First-principles data

We ran harmonic transition-state theory on optB88-vdW//rev-vdW-DF2 on the elementary step AlCl2* + * → AlCl* + Cl* on Rh(211) (remark: the same calculation in rev-vdW-DF2 missed its lab check on barriers) and found that its lg(k_fwd/s⁻¹) at 200 °C is 12.3, its lg(k_fwd/s⁻¹) at 300 °C is 12.3, its lg(k_fwd/s⁻¹) at 400 °C is 12.3 and its common logarithm of the rate constant of the back reaction in s⁻¹ per site, at 300 °C and unit coverages is 8.4. When CH3NH2* → CH3NH* + H* on the Si-terminated NbSi2(10-12) surface is calculated with harmonic transition-state theory on RPBE//rev-vdW-DF2 (remark: the surface itself rearranges), the lg(k_fwd/s⁻¹) at 200 °C is 4.9, the lg(k_fwd/s⁻¹) at 300 °C is 6.4 and the lg(k_fwd/s⁻¹) at 400 °C is 7.4. When the reaction Ru(C6H6)(tmm)* + O* → Ru(CH2C(CH)CH2)(C6H6)* + OH* on Ru(0001) (tmm: trimethylenemethane) is calculated with harmonic transition-state theory on rev-vdW-DF2 (remark: this method missed its lab check on barriers), the lg(k_f/s⁻¹) at 200 °C, site-normalised, unit coverages is -2.1, the lg(k_f/s⁻¹) at 300 °C, site-normalised, unit coverages is 0.4, the lg(k_f/s⁻¹) at 400 °C, site-normalised, unit coverages is 2.2 and the common logarithm of the rate constant of the back reaction in s⁻¹ per site, at 300 °C and unit coverages is -15.7. When the elementary step *SiH2N(C(CH3)(NCH3))(CH3) → *SiHN(C(CH3)(NCH3))(CH3) + *H over CoSi2(111) (Si-terminated) is calculated with harmonic transition-state theory on rev-vdW-DF2 (remark: this method missed its lab check on barriers), the lg(k_fwd/s⁻¹) at 200 °C is 5.6, the lg(k_fwd/s⁻¹) at 300 °C is 6.8, the lg(k_fwd/s⁻¹) at 400 °C is 7.6 and the common logarithm of the rate constant of the back reaction in s⁻¹ per site, at 300 °C and unit coverages is 6.3. We ran harmonic transition-state theory on RPBE//rev-vdW-DF2 on the reaction AlCl2I* → AlClI* + Cl* on Al/Sc-terminated Al3Sc(111) and found that its lg(k_fwd/s⁻¹) at 200 °C is 8.9, its lg(k_fwd/s⁻¹) at 300 °C is 9.6, its lg(k_fwd/s⁻¹) at 400 °C is 10.1, its common logarithm of the rate constant of the back reaction in s⁻¹ per site, at 300 °C and unit coverages is 9.4 and its common logarithm of the reaction probability per molecule striking the surface from the gas at 300 °C is 0.0. When the reaction Ir(EtCp)* + H* → Ir* + EtCpH* on Al/Ir-terminated IrAl(110) (EtCpH: 1-ethylcyclopentadiene) is calculated with harmonic transition-state theory on optB88-vdW//rev-vdW-DF2 (remark: the same calculation in rev-vdW-DF2 missed its lab check on barriers; a much lower path may exist; DFT didn't follow the whole path), the lg(k_f/s⁻¹) at 200 °C, site-normalised, unit coverages is -10.3, the lg(k_f/s⁻¹) at 300 °C, site-normalised, unit coverages is -6.4, the lg(k_f/s⁻¹) at 400 °C, site-normalised, unit coverages is -3.7 and the common logarithm of the rate constant of the back reaction in s⁻¹ per site, at 300 °C and unit coverages is 5.8. We ran harmonic transition-state theory on RPBE//rev-vdW-DF2 on the conversion of surface-bound Zn(C2H5)2 and MoO2I2 into surface-bound Zn(C2H5)2I and MoO2I on Mo(110) (remark: only an estimate, as no saddle converged; a reactant or product has no intact minimum) and found that its lg(k_f/s⁻¹) at 200 °C, site-normalised, unit coverages is -2.3, its lg(k_f/s⁻¹) at 300 °C, site-normalised, unit coverages is 0.2 and its lg(k_f/s⁻¹) at 400 °C, site-normalised, unit coverages is 1.9. We ran harmonic transition-state theory on optB88-vdW//rev-vdW-DF2 on CNH2* → NH2* + C* on Si-terminated TaSi2(10-12) (remark: the same calculation in rev-vdW-DF2 missed its lab check on barriers; the surface itself rearranges) and found that its lg(k_fwd/s⁻¹) at 200 °C is 1.9, its lg(k_fwd/s⁻¹) at 300 °C is 3.9, its lg(k_fwd/s⁻¹) at 400 °C is 5.3 and its common logarithm of the rate constant of the back reaction in s⁻¹ per site, at 300 °C and unit coverages is -1.2. We ran harmonic transition-state theory on optB88-vdW//rev-vdW-DF2 on the elementary step HCHO* + * → CH2* + O* on Cu(111) (remark: the same calculation in rev-vdW-DF2 missed its lab check on barriers) and found that its lg(k_fwd/s⁻¹) at 200 °C is -0.5, its lg(k_fwd/s⁻¹) at 300 °C is 1.8, its lg(k_fwd/s⁻¹) at 400 °C is 3.4, its common logarithm of the rate constant of the back reaction in s⁻¹ per site, at 300 °C and unit coverages is 5.5 and its common logarithm of the reaction probability per molecule striking the surface from the gas at 300 °C is -12.6. When CH3CH(CH)CH3(a) → CH3CH(C)CH3(a) + H(a) on CoAl(110)-Al/Co is calculated with harmonic transition-state theory on optB88-vdW//rev-vdW-DF2 (remark: the same calculation in rev-vdW-DF2 missed its lab check on barriers), the lg(k_fwd/s⁻¹) at 200 °C is 13.0, the lg(k_fwd/s⁻¹) at 300 °C is 13.0, the lg(k_fwd/s⁻¹) at 400 °C is 13.0 and the common logarithm of the rate constant of the back reaction in s⁻¹ per site, at 300 °C and unit coverages is 5.8. When the elementary step HCO* + * → CH* + O* on tetragonal WSi2(112) with Si termination is calculated with harmonic transition-state theory on r²SCAN+rVV10//rev-vdW-DF2 (remark: the same calculation in rev-vdW-DF2 missed its lab check on barriers), the lg(k_fwd/s⁻¹) at 200 °C is 4.3, the lg(k_fwd/s⁻¹) at 300 °C is 5.9 and the lg(k_fwd/s⁻¹) at 400 °C is 7.0. When the reaction of adsorbed ZnF with adsorbed H to form adsorbed Zn and adsorbed HF on W(110) is calculated with harmonic transition-state theory on RPBE//rev-vdW-DF2 (remark: the saddle is only one stage's, and another may be higher; DFT didn't follow the whole path), the lg(k_f/s⁻¹) at 200 °C, site-normalised, unit coverages is -0.5, the lg(k_f/s⁻¹) at 300 °C, site-normalised, unit coverages is 2.0, the lg(k_f/s⁻¹) at 400 °C, site-normalised, unit coverages is 3.7 and the common logarithm of the rate constant of the back reaction in s⁻¹ per site, at 300 °C and unit coverages is 12.1. We ran harmonic transition-state theory on rev-vdW-DF2 on SiCl3F(ads) → SiCl2F(ads) + Cl(ads) on Ni-terminated δ-Ni2Si(100) (axes b < a < c) (remark: this method missed its lab check on barriers) and found that its lg(k_fwd/s⁻¹) at 200 °C is 8.9, its lg(k_fwd/s⁻¹) at 300 °C is 9.5, its lg(k_fwd/s⁻¹) at 400 °C is 10.0, its common logarithm of the rate constant of the back reaction in s⁻¹ per site, at 300 °C and unit coverages is -0.1 and its common logarithm of the reaction probability per molecule striking the surface from the gas at 300 °C is -0.2. When the surface reaction cyclo[CH2CH2CHCHCH](ads) → CpH(ads) + H(ads) on Ni(111) is calculated with harmonic transition-state theory on r²SCAN+rVV10//rev-vdW-DF2 (remark: the same calculation in rev-vdW-DF2 missed its lab check on barriers), the lg(k_fwd/s⁻¹) at 200 °C is 9.7, the lg(k_fwd/s⁻¹) at 300 °C is 10.2, the lg(k_fwd/s⁻¹) at 400 °C is 10.6 and the common logarithm of the rate constant of the back reaction in s⁻¹ per site, at 300 °C and unit coverages is 7.2. When the Langmuir–Hinshelwood step Si2H6* + Br* → SiH3SiH2* + HBr* on the Si-terminated (10-11) plane of hexagonal-phase MoSi2 is calculated with harmonic transition-state theory on rev-vdW-DF2 (remark: this method missed its lab check on barriers; the surface itself rearranges), the lg(k_f/s⁻¹) at 200 °C, site-normalised, unit coverages is -4.1, the lg(k_f/s⁻¹) at 300 °C, site-normalised, unit coverages is -1.3 and the lg(k_f/s⁻¹) at 400 °C, site-normalised, unit coverages is 0.7. We ran harmonic transition-state theory on RPBE//rev-vdW-DF2 on the reaction acac* + H2O2* → Hacac* + OOH* on Ir(111) (Hacac: acetylacetone (enol), acac: acetylacetonate) (remark: a lower minimum lies just before the saddle) and found that its lg(k_f/s⁻¹) at 200 °C, site-normalised, unit coverages is 11.3, its lg(k_f/s⁻¹) at 300 °C, site-normalised, unit coverages is 11.5 and its lg(k_f/s⁻¹) at 400 °C, site-normalised, unit coverages is 11.5. When SiH3SiH2* dissociation into SiH3* and SiH2* on the Co/Si-terminated CoSi(100) surface is calculated with harmonic transition-state theory on rev-vdW-DF2 (remark: this method missed its lab check on barriers; the saddle has no imaginary mode on a rigid slab), the lg(k_fwd/s⁻¹) at 200 °C is 8.9, the lg(k_fwd/s⁻¹) at 300 °C is 9.6, the lg(k_fwd/s⁻¹) at 400 °C is 10.1 and the common logarithm of the rate constant of the back reaction in s⁻¹ per site, at 300 °C and unit coverages is 11.9. We ran harmonic transition-state theory on rev-vdW-DF2 on the reaction Al(C2H5)3* → Al(C2H5)2* + C2H5* on Al-terminated θ-CuAl2(001) precovered with 4.1 C2H5 per nm² (1.46 nm² cell) (remark: this method missed its lab check on clean surfaces' barriers; the surface itself rearranges; the layer rearranges into a higher form than its reference, and a lower one may exist; getting through the layer probably has a higher barrier; may be too fast, as any rise to the separated fragments isn't counted) and found that its lg(k_fwd/s⁻¹) at 200 °C is 8.5, its lg(k_fwd/s⁻¹) at 300 °C is 8.8 and its lg(k_fwd/s⁻¹) at 400 °C is 9.1. We ran harmonic transition-state theory on RPBE//rev-vdW-DF2 on the reaction SiF* → F* + Si* on Si/Ti-terminated Ti5Si3(0001) (remark: its magnetic state may differ from rev-vdW-DF2's; the program warned about an electronic state) and found that its lg(k_fwd/s⁻¹) at 200 °C is 9.6, its lg(k_fwd/s⁻¹) at 300 °C is 10.1, its lg(k_fwd/s⁻¹) at 400 °C is 10.5 and its common logarithm of the rate constant of the back reaction in s⁻¹ per site, at 300 °C and unit coverages is 2.7. We ran harmonic transition-state theory on optB88-vdW//rev-vdW-DF2 on the reaction Pt(PF3)3* → Pt(PF3)2* + PF3* on Si-terminated PtSi(011) (axes b < a < c) (remark: the same calculation in rev-vdW-DF2 missed its lab check on barriers) and found that its lg(k_fwd/s⁻¹) at 200 °C is 9.9, its lg(k_fwd/s⁻¹) at 300 °C is 10.5, its lg(k_fwd/s⁻¹) at 400 °C is 11.0 and its common logarithm of the rate constant of the back reaction in s⁻¹ per site, at 300 °C and unit coverages is 8.7. When SiCl3OC(CH3)(CHC(CH3)(O))_ad → acac_ad + SiCl3_ad on RuSi(110) (CsCl prototype, Ru/Si termination) (acac: acetylacetonate) is calculated with harmonic transition-state theory on optB88-vdW//rev-vdW-DF2 (remark: the same calculation in rev-vdW-DF2 missed its lab check on barriers; a lower, chelated state may have been missed; DFT didn't follow the whole path), the lg(k_fwd/s⁻¹) at 200 °C is 4.5, the lg(k_fwd/s⁻¹) at 300 °C is 5.9 and the lg(k_fwd/s⁻¹) at 400 °C is 6.9. When the reaction Co(acac)2* → Co(CH3C(O)CHC(CH2)O)(acac)* + H* on Co(0001) (acac: acetylacetonate) is calculated with harmonic transition-state theory on r²SCAN+rVV10//rev-vdW-DF2 (remark: the same calculation in rev-vdW-DF2 missed its lab check on barriers; its magnetic state may differ from rev-vdW-DF2's; may be bound too weakly, as this method favours another spin; it probably has a faster way to split), the lg(k_fwd/s⁻¹) at 200 °C is 9.9, the lg(k_fwd/s⁻¹) at 300 °C is 10.4, the lg(k_fwd/s⁻¹) at 400 °C is 10.7, the common logarithm of the rate constant of the back reaction in s⁻¹ per site, at 300 °C and unit coverages is 6.5 and the common logarithm of the reaction probability per molecule striking the surface from the gas at 300 °C is 0.0. We ran harmonic transition-state theory on optB88-vdW//rev-vdW-DF2 on the elementary step Mo(NH)F3* → Mo(HF)NF2* on β-Mo2N(001) with Mo/N termination (remark: the same calculation in rev-vdW-DF2 missed its lab check on barriers) and found that its lg(k_fwd/s⁻¹) at 200 °C is -8.6, its lg(k_fwd/s⁻¹) at 300 °C is -4.8, its lg(k_fwd/s⁻¹) at 400 °C is -2.1 and its log10 k_r (s⁻¹) for the reverse reaction at 300 °C is 10.2. When the reaction HCl* → Cl* + H* on Al-terminated Al3Ti(110) is calculated with harmonic transition-state theory on RPBE//rev-vdW-DF2, the lg(k_fwd/s⁻¹) at 200 °C is 9.4, the lg(k_fwd/s⁻¹) at 300 °C is 9.8, the lg(k_fwd/s⁻¹) at 400 °C is 10.1, the common logarithm of the rate constant of the back reaction in s⁻¹ per site, at 300 °C and unit coverages is 1.8 and the common logarithm of the reaction probability per molecule striking the surface from the gas at 300 °C is -3.8. When the reaction Rh(CH2CHCH2)* → Rh* + CH2CHCH2* on Si-terminated MnP-type RhSi(011) (axes b < a < c) is calculated with harmonic transition-state theory on rev-vdW-DF2 (remark: this method missed its lab check on barriers; no saddle was found on the path), the lg(k_fwd/s⁻¹) at 200 °C is 1.8, the lg(k_fwd/s⁻¹) at 300 °C is 3.8, the lg(k_fwd/s⁻¹) at 400 °C is 5.1 and the common logarithm of the rate constant of the back reaction in s⁻¹ per site, at 300 °C and unit coverages is 10.7. We ran harmonic transition-state theory on r²SCAN+rVV10//rev-vdW-DF2 on the reaction CH3CH(CH3)NC(CH2)NCH(CH3)CH3* → CH3CH(CH3)NC(CH2)NC(CH3)CH3* + H* on Ni/Si-terminated NiSi(111) (remark: the same calculation in rev-vdW-DF2 missed its lab check on barriers; the barrier may be too low, as DFT didn't follow the whole path) and found that its lg(k_fwd/s⁻¹) at 200 °C is 0.1, its lg(k_fwd/s⁻¹) at 300 °C is 2.3, its lg(k_fwd/s⁻¹) at 400 °C is 3.8 and its common logarithm of the rate constant of the back reaction in s⁻¹ per site, at 300 °C and unit coverages is 1.3. When the reaction Hf(CH3NCH2)(N(CH3)2)* → Hf(N(CH3)2)* + CH3NCH2* on Si-terminated HfSi(210) (axes b < c < a) is calculated with harmonic transition-state theory on r²SCAN+rVV10//rev-vdW-DF2 (remark: the same calculation in rev-vdW-DF2 missed its lab check on barriers), the lg(k_fwd/s⁻¹) at 200 °C is -6.2, the lg(k_fwd/s⁻¹) at 300 °C is -2.7, the lg(k_fwd/s⁻¹) at 400 °C is -0.2 and the common logarithm of the rate constant of the back reaction in s⁻¹ per site, at 300 °C and unit coverages is 10.2. We ran harmonic transition-state theory on r²SCAN+rVV10//rev-vdW-DF2 on the reaction CH3CH2CH* → CH3CH2C* + H* on Al-terminated RuAl(100) (remark: the same calculation in rev-vdW-DF2 missed its lab check on barriers) and found that its lg(k_fwd/s⁻¹) at 200 °C is -0.5, its lg(k_fwd/s⁻¹) at 300 °C is 1.8, its lg(k_fwd/s⁻¹) at 400 °C is 3.5 and its common logarithm of the rate constant of the back reaction in s⁻¹ per site, at 300 °C and unit coverages is 7.6. We ran harmonic transition-state theory on optB88-vdW//rev-vdW-DF2 on the reaction Ta(N(CH3)2)3N* + H* → Ta(N(CH3)2)2N* + HN(CH3)2* on N-terminated ε-TaN(10-11) (remark: the same calculation in rev-vdW-DF2 missed its lab check on barriers; a lower path, on which other bonds change too, may exist) and found that its lg(k_f/s⁻¹) at 200 °C, site-normalised, unit coverages is -10.7, its lg(k_f/s⁻¹) at 300 °C, site-normalised, unit coverages is -6.5, its lg(k_f/s⁻¹) at 400 °C, site-normalised, unit coverages is -3.5 and its common logarithm of the rate constant of the back reaction in s⁻¹ per site, at 300 °C and unit coverages is -6.2. When the reaction Al(N(CH3)2)F* → AlF* + N(CH3)2* on Al/Rh-terminated RhAl(110) is calculated with harmonic transition-state theory on r²SCAN+rVV10//rev-vdW-DF2 (remark: the same calculation in rev-vdW-DF2 missed its lab check on barriers), the lg(k_fwd/s⁻¹) at 200 °C is 6.6, the lg(k_fwd/s⁻¹) at 300 °C is 7.6, the lg(k_fwd/s⁻¹) at 400 °C is 8.3 and the common logarithm of the rate constant of the back reaction in s⁻¹ per site, at 300 °C and unit coverages is 10.6. We ran harmonic transition-state theory on r²SCAN+rVV10//rev-vdW-DF2 on N(CH3)2* + SiBr2* formation from SiBr2N(CH3)2* on the (210) plane of TiSi with a terminating Si layer (unit cell edges b < c < a) (remark: the same calculation in rev-vdW-DF2 missed its lab check on barriers) and found that its lg(k_fwd/s⁻¹) at 200 °C is 2.9, its lg(k_fwd/s⁻¹) at 300 °C is 4.5, its lg(k_fwd/s⁻¹) at 400 °C is 5.7 and its common logarithm of the rate constant of the back reaction in s⁻¹ per site, at 300 °C and unit coverages is 8.0. When Al(CH3)2Cl2* → Al(CH3)2Cl* + Cl* on the Al-terminated Al3Ta(110) surface is calculated with harmonic transition-state theory on r²SCAN+rVV10//rev-vdW-DF2 (remark: the same calculation in rev-vdW-DF2 missed its lab check on barriers; an earlier saddle may be higher), the lg(k_fwd/s⁻¹) at 200 °C is 6.3, the lg(k_fwd/s⁻¹) at 300 °C is 7.5, the lg(k_fwd/s⁻¹) at 400 °C is 8.3 and the common logarithm of the rate constant of the back reaction in s⁻¹ per site, at 300 °C and unit coverages is 5.2.